First-principles data

At the PBEsol level, YSc₂Hf₃C₅N (P1, triclinic) shows a density of states within about 0.4 eV of the Fermi energy of 0.374 states/eV per atom.
At the OFR2 level, HfSn₇B₄N₄ (Cm, monoclinic) shows a density of states within about 0.4 eV of the Fermi energy of 0.241 states/eV per atom.